First-principles data

1. oxidative addition Pt(CH3)2(g) + SiH2Cl2(g) → PtH(SiHCl2)(CH3)2(g): ωB97X-D3(BJ) (remark: a species has a lower, rearranged form; the bond is only partly broken in the product) Si···H distance for the cleaved bond in the product 1.66 angstrom, Si–H Mayer bond order in the product (broken bond) 0.55, length of the new platinum–silicon bond in the reaction product 2.28 angstrom, Mayer bond order of the product's new platinum–silicon bond 0.75, length of the new platinum–hydrogen bond in the reaction product 1.74 angstrom, Mayer bond order of the product's new platinum–hydrogen bond 0.38
2. gaseous SiH2(py)⁺, doublet, cation of: dihydrido(pyridine)silicon: ωB97X-D3(BJ) centre-to-ligand Si–H distance 1.480 angstrom, distance between the silicon and nitrogen atoms 1.844 angstrom, ∠H–Si–H 116 deg, angle subtended at Si by H and N 104 deg
3. transition state in the aqueous cleavage of the Si-H bond of Si-H on the dimer of a nine-atom cage cut from Si(100) and capped with H (a cluster model of silicon) by HF, 3 further explicit waters, etchant at 1 mol/L, direct path with no adduct; at this point: Si-F forms, Si-H breaks and 3 H transfers: B3LYP-D4/C-PCM Si–H_LG distance (LG: leaving group) 1.810 angstrom, magnitude of the imaginary wavenumber 958 cm^-1, internuclear distance of the nascent Si–F bond 1.692 angstrom, angle of the bond being formed to the leaving-group bond 82 deg
4. reactant complex of the gas-phase oxidative addition MoCp2 + SiH4 → MoH(SiH3)Cp2, triplet: ωB97X-D3(BJ) r_Si–H (bond cleaved in the reaction) 1.48 angstrom, Mayer bond index of the Si-H bond that the reaction cleaves 0.95, r_Mo–Si (bond formed during the reaction) 4.25 angstrom, bond order (Mayer) of the Mo–Si bond formed on going from reactants to products 0.03, r_Mo–H (bond formed during the reaction) 3.88 angstrom, bond order (Mayer) of the Mo–H bond formed on going from reactants to products 0.00
5. formation of SiCl3 and H2 from SiHCl3 and a free H atom via gas-phase abstraction: ωB97X-D3(BJ) d(Si-H) for the reacting bond of reactant 1 1.47 angstrom, Mayer bond order (MBO) of the reactive Si–H bond in the first reactant 0.94, Si partial charge in the first reactant (Hirshfeld scheme) 0.35 e
6. intermediate in the aqueous cleavage of the Si-H bond of Si(SiH3)3-H (a cluster model of silicon) by water (helped by F⁻), 3 further explicit waters, etchant at 1 mol/L, associative path; at this point: adduct: B3LYP-D4/C-PCM Si–H_LG distance (LG: leaving group) 1.619 angstrom, interatomic distance between Si and O in the new bond 1.943 angstrom, angle between the newly formed bond and the leaving-group bond 178 deg
7. first transition state in the aqueous oxidation of the Si-H bond of Si(AsH2)(SiH3)(OH)-H (a cluster model of silicon with arsenic) by HO2⁻, 3 further explicit waters, etchant at 1 mol/L, multistep oxidation; at this point: Si-O forms: B3LYP-D4/C-PCM Si–H_LG distance (LG: leaving group) 1.511 angstrom, magnitude of the imaginary wavenumber 79 cm^-1, internuclear distance of the nascent Si–O bond 2.319 angstrom, angle of the bond being formed to the leaving-group bond 176 deg
8. the gas-phase protolysis SiH2Cl2 + N2H4 → SiHCl2NHNH2 + H2: ωB97X-D3(BJ) d(Si-H) for the reacting bond of reactant 1 1.47 angstrom, Mayer bond order (MBO) of the reactive Si–H bond in the first reactant 0.94, Si partial charge in the first reactant (Hirshfeld scheme) 0.35 e, R_H–N (reacting bond in reactant 2) 1.02 angstrom, Mayer bond order (MBO) of the reactive H–N bond in the second reactant 0.99
9. intermediate in the aqueous oxidation of the Si-H bond of SiF3-H by HO2⁻, 3 further explicit waters, etchant at 1 mol/L, multistep oxidation; at this point: adduct: B3LYP-D4/C-PCM Si–H_LG distance (LG: leaving group) 1.482 angstrom, interatomic distance between Si and O in the new bond 1.769 angstrom, angle between the newly formed bond and the leaving-group bond 83 deg
10. first transition state in the aqueous oxidation of the Si-H bond of Si(SiH3)(PH2)(OH)-H (a cluster model of silicon with phosphorus) by HO2⁻, 3 further explicit waters, etchant at 1 mol/L, multistep oxidation; at this point: Si-O forms: B3LYP-D4/C-PCM Si–H_LG distance (LG: leaving group) 1.509 angstrom, magnitude of the imaginary wavenumber 82 cm^-1, internuclear distance of the nascent Si–O bond 2.348 angstrom, angle of the bond being formed to the leaving-group bond 176 deg
11. first intermediate in the aqueous cleavage of the Si-H bond of SiH(SiH3)2-H (a cluster model of silicon) by OH⁻, 4 further explicit waters, etchant at 1 mol/L, associative path; at this point: adduct: B3LYP-D4/C-PCM Si–H_LG distance (LG: leaving group) 1.593 angstrom, interatomic distance between Si and O in the new bond 1.915 angstrom, angle between the newly formed bond and the leaving-group bond 177 deg
12. transition state of the gas-phase oxidative addition IrCp(CO) + SiH2Cl2 → IrH(SiHCl2)Cp(CO), triplet path: ωB97X-D3(BJ) length of the breaking Si–H bond 1.54 angstrom, MBO(Si–H) for the breaking bond 0.76, distance between the Ir and Si atoms of the bond being made 2.70 angstrom, Mayer bond order of the forming Ir-Si bond 0.37, distance between the Ir and H atoms of the bond being made 1.92 angstrom, Mayer bond order of the forming Ir-H bond 0.19
13. oxidative addition MoI4(g) + SiH4(g) → MoH(SiH3)I4(g): ωB97X-D3(BJ) (remark: a species has a lower, rearranged form) Si···H distance for the cleaved bond in the product 3.77 angstrom, Si–H Mayer bond order in the product (broken bond) 0.00, length of the new molybdenum–silicon bond in the reaction product 2.57 angstrom, Mayer bond order of the product's new molybdenum–silicon bond 0.78, length of the new molybdenum–hydrogen bond in the reaction product 1.64 angstrom, Mayer bond order of the product's new molybdenum–hydrogen bond 0.89
14. first transition state in the aqueous oxidation of the Si-H bond of Si(SiH3)3-H (a cluster model of silicon) by H2O2, 3 further explicit waters, etchant at 1 mol/L, multistep oxidation; at this point: Si-O forms and 2 H transfers: B3LYP-D4/C-PCM Si–H_LG distance (LG: leaving group) 1.496 angstrom, magnitude of the imaginary wavenumber 38 cm^-1, internuclear distance of the nascent Si–O bond 2.115 angstrom, angle of the bond being formed to the leaving-group bond 82 deg
15. transition state of the gas-phase reaction RuO4 + SiH(OSiH3)3 → RuH(O)3(OSi(OSiH3)3), singlet path; second reactant: a molecular model of a hydride; surface modeled: silica: ωB97X-D3(BJ) length of the breaking Si–H bond 1.62 angstrom, MBO(Si–H) for the breaking bond 0.46, distance between the Ru and H atoms of the bond being made 1.86 angstrom, Mayer bond order of the forming Ru-H bond 0.42, distance between the Si and O atoms of the bond being made 1.88 angstrom, Mayer bond order of the forming Si-O bond 0.63
16. SiHCl2 + H2O abstraction channel of the gas-phase SiH2Cl2 + OH reaction: ωB97X-D3(BJ) d(Si-H) for the reacting bond of reactant 1 1.47 angstrom, Mayer bond order (MBO) of the reactive Si–H bond in the first reactant 0.94, Si partial charge in the first reactant (Hirshfeld scheme) 0.35 e